Relaxed structures from a DFT study of a Si vacancy near the interface of SiO2 on 4H-SiC(1-100)

They can include metastable forms and reference structures, such as a clean host or a free molecule. Learned potentials proposed many of the starting structures, and made any amorphous part.

A periodic cell (C160H8O138Si223, charge -2, net moment 2 μB), relaxed in HSE06:
529
Lattice="12.3112 10.0772 0 -12.3112 10.0772 0 -0.1149 0.7693 25.09" pbc="T T T"
Si -4.682 5.166 0.207
Si 4.532 5.292 0.186
C -4.543 7.062 0.216
C 7.769 7.078 0.21
C -7.694 7.187 0.168
C 4.605 7.21 0.164
H -9.258 10.034 0.2
H 3.04 10.034 0.194
Si -4.683 15.243 0.21
Si 4.535 15.36 0.189
Si 1.481 5.298 0.333
C 1.492 7.189 0.255
Si 1.485 15.375 0.335
C 1.503 17.266 0.258
Si -1.56 5.137 0.373
C -1.563 7.019 0.384
Si -1.555 15.234 0.366
C -1.554 17.128 0.376
C -6.253 14.679 1.047
Si 3.045 2.787 1.137
C -3.156 4.535 1.149
Si -9.235 7.769 1.148
Si -6.125 7.775 1.088
Si 3.059 7.768 1.144
Si 6.17 7.77 1.067
C -6.253 9.608 1.105
C -2.97 9.582 1.098
Si 3.026 12.863 1.139
C -3.136 14.639 1.126
C 6.079 14.65 1.067
Si -0.008 2.649 1.179
Si -3.122 2.696 1.249
C -0.007 4.533 1.192
C 3.035 4.685 1.192
Si -3.101 7.755 1.224
Si -0.036 7.767 1.199
Si 9.222 7.754 1.213
C -9.262 9.635 1.223
C -0.069 9.645 1.213
C 3.049 9.636 1.216
C 6.173 9.656 1.179
C 9.198 9.653 1.202
Si -0.028 12.726 1.179
Si -6.171 12.763 1.163
Si -3.173 12.766 1.25
Si 6.101 12.771 1.158
C -0.003 14.618 1.188
C 3.042 14.755 1.197
Si -0.02 17.842 1.198
C -0.07 19.72 1.216
C 1.536 2.09 2.042
Si -7.69 10.292 2.047
Si 4.597 10.281 2.037
C -7.757 12.187 2.01
C 1.531 12.168 2.044
C 4.554 12.179 2.016
C -4.69 12.285 2.04
C -1.563 2.079 2.088
Si -10.8 10.275 2.058
Si -1.607 10.272 2.12
Si 1.499 10.275 2.054
Si 7.67 10.265 2.107
Si 10.729 10.263 2.113
C -1.572 12.163 2.082
C 7.637 12.159 2.083
Si -6.194 5.221 2.89
Si -3.129 5.215 2.933
Si 6.123 5.208 2.873
C -6.156 7.104 2.872
C 3.058 7.14 2.929
C 6.152 7.119 2.863
Si -3.136 15.28 2.917
C 3.061 17.214 2.933
Si -0.025 5.202 2.96
Si 3.054 5.25 2.956
C -3.099 7.094 2.965
C -0.022 7.1 2.955
Si -0.029 15.276 2.958
Si 3.051 15.33 2.959
C -3.098 17.187 2.96
C -0.02 17.18 2.954
Si -1.564 2.703 3.845
Si 1.524 2.706 3.822
C -4.663 4.584 3.815
C -1.579 4.586 3.827
C 1.516 4.596 3.849
C 4.59 4.601 3.809
Si -1.569 7.737 3.84
Si 1.514 7.748 3.829
Si 7.668 7.729 3.818
Si -7.691 7.759 3.787
Si -4.64 7.781 3.818
Si 4.61 7.75 3.787
C -10.805 9.636 3.835
C -7.711 9.639 3.818
C 1.503 9.636 3.833
C 4.599 9.64 3.816
Si -4.662 12.746 3.764
Si -7.721 12.779 3.795
Si -1.584 12.771 3.835
Si 1.51 12.783 3.823
Si 4.572 12.787 3.806
Si 7.655 12.782 3.839
C -4.664 14.68 3.818
C -1.581 14.668 3.822
C 1.516 14.674 3.85
C 4.589 14.673 3.815
Si -1.56 17.806 3.842
Si 1.522 17.825 3.829
C -4.635 9.565 3.928
C -1.57 9.617 3.867
C 7.673 9.621 3.86
C 10.742 9.619 3.867
Si -0.023 0.183 4.727
C -0.024 2.08 4.716
Si -6.131 10.246 4.661
Si -3.153 10.239 4.692
Si -9.245 10.26 4.7
Si -0.04 10.26 4.723
Si 3.048 10.261 4.702
Si 6.127 10.262 4.713
Si 9.208 10.257 4.739
C -3.115 12.149 4.711
C -9.261 12.158 4.703
C -6.194 12.151 4.685
C -0.029 12.159 4.714
C 3.046 12.156 4.705
C 6.114 12.153 4.697
C 9.205 12.152 4.724
Si -4.65 5.223 5.594
Si -1.574 5.226 5.599
Si 1.509 5.226 5.618
Si 4.595 5.223 5.579
C -7.709 7.121 5.579
C -4.64 7.088 5.604
C -1.563 7.112 5.616
C 1.513 7.12 5.614
C 4.601 7.123 5.577
C 7.67 7.121 5.6
Si -4.65 15.3 5.577
Si -1.577 15.297 5.593
Si 1.507 15.303 5.618
Si 4.593 15.306 5.586
C -1.563 17.191 5.616
C 1.514 17.197 5.614
Si -6.181 12.77 6.435
Si -0.031 2.706 6.483
C -3.102 4.585 6.487
C -0.041 4.594 6.501
C 3.055 4.595 6.496
Si -9.245 7.743 6.479
Si -3.111 7.75 6.482
Si -0.034 7.743 6.5
Si 3.06 7.74 6.48
Si 6.136 7.743 6.472
Si -6.165 7.752 6.465
C -9.264 9.63 6.484
C -6.187 9.635 6.485
C -3.085 9.634 6.511
C -0.028 9.629 6.502
C 3.048 9.629 6.483
C 6.132 9.631 6.486
C 9.216 9.63 6.51
Si -9.262 12.779 6.466
Si -3.108 12.771 6.467
Si -0.039 12.781 6.479
Si 3.041 12.781 6.47
Si 6.123 12.778 6.459
Si 9.213 12.78 6.492
C -6.189 14.666 6.464
C -3.106 14.669 6.482
C -0.043 14.672 6.499
C 3.054 14.672 6.498
C 6.119 14.659 6.47
Si -3.103 17.818 6.49
Si -0.029 17.817 6.501
C -0.028 19.705 6.503
Si -7.713 10.257 7.346
C -7.72 12.154 7.323
C -4.647 12.153 7.347
C 4.587 12.151 7.327
C -1.558 2.084 7.397
C 1.499 2.078 7.357
Si -10.8 10.26 7.371
Si -4.638 10.256 7.351
Si -1.565 10.263 7.389
Si 1.504 10.261 7.37
Si 4.588 10.258 7.351
Si 7.673 10.261 7.368
Si 10.755 10.264 7.394
C -1.562 12.165 7.393
C 1.496 12.155 7.357
C 7.665 12.153 7.353
C -6.168 7.115 8.245
C 6.144 7.114 8.245
Si -6.188 15.296 8.223
Si 6.123 15.303 8.227
Si -3.102 5.23 8.256
Si -0.05 5.226 8.277
Si 3.055 5.22 8.275
C -3.098 7.119 8.269
C -0.037 7.117 8.289
C 3.062 7.116 8.271
Si -3.103 15.3 8.252
Si -0.051 15.3 8.275
Si 3.054 15.3 8.277
C -3.1 17.196 8.269
C -0.038 17.194 8.29
C 3.062 17.193 8.272
Si 1.488 2.696 9.118
C -4.655 4.593 9.093
C 1.489 4.586 9.146
Si -7.687 7.733 9.135
Si -4.636 7.749 9.142
Si 1.512 7.742 9.147
Si 4.622 7.729 9.136
Si 7.675 7.745 9.145
C -7.718 9.615 9.122
C -4.629 9.632 9.14
C 4.597 9.613 9.12
C 7.682 9.631 9.142
Si -7.716 12.779 9.066
Si -4.647 12.78 9.103
Si 1.485 12.773 9.118
Si 4.592 12.781 9.072
Si 7.664 12.785 9.113
C -4.655 14.67 9.091
C 1.488 14.663 9.147
Si 1.514 17.819 9.147
Si -1.558 2.712 9.179
C -1.583 4.603 9.21
C 4.609 4.592 9.164
Si -1.582 7.749 9.177
C -10.81 9.628 9.155
C -1.549 9.637 9.179
C 1.502 9.628 9.155
C 10.758 9.635 9.175
Si -1.561 12.787 9.172
C -1.585 14.681 9.209
C 4.608 14.669 9.165
Si -1.581 17.822 9.179
C -9.258 12.122 9.904
C -6.201 12.145 9.948
C 3.052 12.122 9.905
Si -9.25 10.225 10
Si 3.06 10.225 10
Si -6.181 10.262 9.979
Si -3.095 10.272 10.034
Si 6.129 10.263 9.983
Si 9.218 10.273 10.037
C 6.109 12.145 9.95
C -3.116 12.156 10.012
C 9.196 12.155 10.014
C -0.014 2.095 10.103
Si -0.023 10.269 10.079
C -0.015 12.173 10.102
Si -0.022 20.346 10.078
Si -4.662 5.235 10.833
Si -4.663 15.308 10.83
Si 1.481 5.234 10.908
C -7.645 7.113 10.927
C -4.631 7.133 10.932
C 1.517 7.124 10.928
C 4.666 7.112 10.926
C 7.68 7.132 10.932
Si 1.48 15.311 10.908
C 1.517 17.201 10.929
Si 4.648 5.218 10.967
Si -1.596 5.257 11.01
C -1.601 7.15 10.991
Si -1.597 15.332 11.008
Si 4.648 15.297 10.969
C -1.602 17.226 10.99
Si -9.276 12.775 11.595
Si 3.034 12.775 11.597
C 3.033 4.586 11.732
Si -6.242 12.752 11.693
Si 6.068 12.753 11.697
C 3.032 14.663 11.733
C -3.193 4.564 11.775
Si 3.11 7.694 11.764
Si -6.135 7.806 11.821
Si -0.032 7.76 11.802
Si 6.176 7.804 11.821
C -9.237 9.567 11.788
C 3.075 9.567 11.786
C -6.173 9.679 11.751
C -3.089 9.697 11.83
C 6.139 9.679 11.751
C 9.222 9.696 11.83
Si -3.103 12.762 11.776
Si 9.209 12.763 11.78
C -6.104 14.625 11.843
C -3.193 14.641 11.774
C 6.207 14.625 11.845
Si -0.032 17.836 11.802
Si 3.11 17.772 11.764
Si -0.013 2.75 11.912
C -0.047 4.647 11.921
Si -3.139 7.82 11.864
C -0.017 9.624 11.882
Si -0.015 12.827 11.911
C -0.048 14.724 11.921
Si -3.139 17.896 11.864
C -0.019 19.701 11.88
C 1.615 2.051 12.642
Si -7.718 10.28 12.635
Si 4.592 10.28 12.636
C 1.614 12.128 12.642
C -7.796 12.17 12.576
C -4.708 12.2 12.622
C 4.514 12.17 12.578
C 7.603 12.2 12.623
C -1.577 2.087 12.703
Si -10.74 10.222 12.678
Si 1.571 10.222 12.678
Si -4.663 10.334 12.654
Si 7.649 10.334 12.655
C -1.577 12.165 12.702
Si -1.55 10.293 12.781
Si 10.762 10.293 12.781
O -3.617 4.941 13.13
O -3.618 15.019 13.129
O 3.279 6.922 13.219
O 3.277 17 13.22
O -0.076 7.099 13.304
O -0.079 17.176 13.304
Si 2.984 5.333 13.431
Si 2.983 15.411 13.432
O -5.926 7.511 13.454
O 6.385 7.511 13.453
O -3.341 7.571 13.499
Si -5.159 14.521 13.498
Si 7.153 14.522 13.5
O -3.341 17.648 13.498
Si 0.08 5.505 13.604
Si 0.079 15.581 13.604
H -1.644 2.477 13.727
H -1.646 12.556 13.726
O 2.122 2.525 13.924
O 2.12 12.603 13.924
O -4.996 12.912 13.861
O 7.315 12.912 13.862
H -7.68 9.835 14.043
H 4.633 9.833 14.043
Si -8.55 12.857 14.104
Si 3.759 12.858 14.106
O 1.562 5.247 14.179
O -10.582 9.724 14.214
O -4.701 9.735 14.174
O 1.736 9.723 14.214
O 7.61 9.734 14.173
O 1.56 15.324 14.179
O 3.995 4.404 14.31
Si -4.654 8.109 14.322
Si 7.657 8.108 14.321
O 3.994 14.482 14.311
O -1.489 9.841 14.361
O 10.822 9.839 14.361
O -5.679 5.117 14.839
O -0.916 5.092 14.808
O -5.683 15.195 14.836
O -0.916 15.17 14.81
O -8.12 12.17 15.476
O 4.188 12.171 15.478
O 2.795 7.75 15.744
Si 1.767 9.01 15.657
O 2.794 17.827 15.742
Si 1.767 19.088 15.657
O -4.651 7.841 15.918
O 7.659 7.84 15.917
Si -1.122 9.427 15.886
Si -1.122 19.502 15.886
O 0.241 8.542 15.956
O 0.241 18.618 15.957
Si -0.966 4.687 16.37
O -7.232 6.417 16.448
Si -0.964 14.765 16.373
Si -6.201 15.244 16.359
Si 6.11 15.244 16.361
O -1.283 3.103 16.457
O 5.08 6.418 16.451
O -1.281 13.181 16.46
O -2.349 8.693 16.605
O -2.349 18.765 16.604
O -10.017 10.104 16.742
O 2.294 10.105 16.742
Si -8.319 7.535 16.825
Si 3.993 7.535 16.827
O -0.791 10.708 16.794
O 11.516 10.706 16.794
Si -8.11 12.923 16.907
Si 4.201 12.924 16.909
O -6.824 13.873 16.947
O 5.488 13.872 16.947
O 2.959 3.858 17.107
O 0.457 4.931 17.143
O -2.176 5.451 17.098
O -7.678 9.032 17.078
O 4.633 9.032 17.081
O 2.961 13.937 17.112
O 0.459 15.009 17.145
O -2.173 15.53 17.101
O -4.879 5.274 17.232
Si -3.801 8.365 17.234
Si 8.51 8.362 17.232
O -4.876 15.349 17.224
Si -0.61 2.042 17.474
Si -0.608 12.12 17.476
O 0.939 2.429 17.717
Si -8.708 10.155 17.707
Si 3.602 10.155 17.708
O 0.941 12.508 17.719
Si 1.537 3.93 17.849
O -8.117 11.651 17.915
O 4.195 11.651 17.916
Si 1.538 14.008 17.852
Si -3.515 5.537 18.002
O -4.526 9.645 17.97
O 7.787 9.644 17.967
Si -3.515 15.611 18.001
O 3.266 7.119 18.217
O 3.266 17.196 18.215
O -3.637 7.145 18.323
O -3.641 17.22 18.323
O -1.272 2.149 18.932
O -1.27 12.226 18.934
O -3.446 4.371 19.141
O -3.449 14.444 19.139
O -9.105 9.607 19.178
O 3.203 9.608 19.179
O 1.81 4.337 19.383
O 1.81 14.414 19.387
Si -4.3 10.21 19.513
Si 8.016 10.21 19.508
Si -8.967 8.03 19.555
Si 3.34 8.032 19.557
O -2.73 9.8 19.647
O 9.585 9.798 19.641
O -4.432 11.872 19.786
O 7.884 11.872 19.784
O -7.491 7.781 20.144
O 4.816 7.786 20.148
Si -3.77 13.341 20.319
Si 8.545 13.342 20.318
O -0.614 8.187 20.366
O -0.609 18.263 20.374
Si -1.036 2.182 20.536
O 2.08 7.639 20.456
O -5.309 9.321 20.471
O 7.003 9.326 20.468
Si -1.038 12.258 20.539
O 2.084 17.716 20.454
Si -1.645 9.392 20.772
Si -1.643 19.469 20.769
Si 1.207 4.36 20.884
Si 1.208 14.433 20.889
O 0.188 3.111 21.013
O 0.187 13.187 21.016
O -2.413 2.816 21.087
O 0.401 5.764 21.05
Si 0.617 7.372 21.081
Si -6.21 8.077 21.084
Si 6.101 8.082 21.081
O -0.786 10.742 21.052
O 11.524 10.745 21.055
O -2.415 12.894 21.085
O 0.408 15.841 21.061
Si 0.625 17.448 21.086
O -5.387 6.685 21.253
O 6.924 6.694 21.254
O -4.537 14.283 21.427
O 7.775 14.276 21.432
O 2.426 4.165 21.958
O -2.633 8.977 21.967
O 9.675 8.986 21.963
O 2.43 14.231 21.961
Si -4.518 5.66 22.18
Si -4.518 15.741 22.179
O -3.078 16.522 22.347
O -3.081 6.439 22.358
O -6.842 8.347 22.531
O 5.471 8.372 22.528
O 0.639 7.913 22.584
O 0.655 17.994 22.588
Si -2.944 7.898 23.098
O 2.933 8.996 23.136
Si -2.938 17.975 23.089
O -9.361 9.006 23.152
Si 2.736 4.525 23.513
Si 2.743 14.591 23.515
Si 4.468 8.949 23.636
Si -7.817 8.963 23.647
O -4.994 5.465 23.726
Si 1.405 8.809 23.672
O -11.55 10.309 23.706
O 0.759 10.312 23.704
O -7.302 10.513 23.734
O -4.995 15.565 23.721
Si 1.426 18.886 23.677
O 4.076 5.446 23.76
O 4.975 10.508 23.755
O 4.097 15.49 23.768
O 1.446 5.431 23.92
O -4.32 8.229 23.927
O 8.002 8.244 23.924
O -4.651 11.009 23.875
O -1.812 10.982 23.883
O 7.652 10.982 23.886
O 10.495 10.952 23.918
O 1.464 15.51 23.922
H -1.595 15.607 24.04
H -1.628 5.477 24.054
O -1.666 8.107 24.07
O -1.662 18.208 24.061
Si -0.328 1.04 24.594
O 2.849 3.278 24.576
Si -0.342 11.124 24.587
Si -6.109 11.23 24.597
Si 6.178 11.199 24.582
Si -3.24 11.316 24.631
Si 9.073 11.285 24.632
O 2.858 13.343 24.581
O -6.37 12.83 24.749
O -0.095 2.657 24.788
O -0.078 12.738 24.788
O 5.966 12.806 24.768
O -3.191 12.933 24.818
O 9.083 12.905 24.837
